Simulation summary

crystal; symmetry; case; functional; result
Ba8Au4AsP3; Pm-3m; temperature: 300; Boltzmann equation in r2SCAN+rVV10; "lattice thermal conductivity (κ_xx + κ_yy + κ_zz)/3 at 300 K (r2SCAN, BTE) 1.14 W/(m K); lattice thermal conductivity along the least conductive direction at 300 K (BTE, r2SCAN) 1.14 W/(m K); κ_L anisotropy (max/min) at 300 K from the r²SCAN phonon BTE 1.00; mean relative phonon linewidth at 300 K (BTE, r2SCAN) 3.36 %"
Ca2AlTaN4(100) surface; I-4; -; DFT (r2SCAN); ionization energy 3.74 eV
Be2AlSi3O5N3; Pm; -; DFT (r2SCAN); "shear modulus 100 GPa; E 256 GPa"
Ba2BiAlSe5; Pnma; -; DFT (r2SCAN); average volume per atom 30.9 Å³/atom
LuRuSi3; Cmmm; -; DFT (r2SCAN); "shear modulus 52 GPa; E 137 GPa"
MgAl2Nb4O10; Pnnm; -; DFT (r2SCAN); ΔH_f -2.83 eV atom⁻¹
monoclinic In2Ge2O7; -; -; HSEsol; net magnetization 0.00 Bohr magnetons per atom
Cu2ZnTiTe4; P-42m; temperature: 300; Boltzmann equation in r2SCAN; "lattice thermal conductivity (κ_xx + κ_yy + κ_zz)/3 at 300 K (r2SCAN, BTE) 5.04 W/(m K); lattice thermal conductivity along the least conductive direction at 300 K (BTE, r2SCAN) 5.03 W/(m K); κ_L anisotropy (max/min) at 300 K from the r²SCAN phonon BTE 1.01; mean relative phonon linewidth at 300 K (BTE, r2SCAN) 1.00 %; relative coherence contribution to the lattice thermal conductivity at 300 K (BTE, r2SCAN) 0.86 %"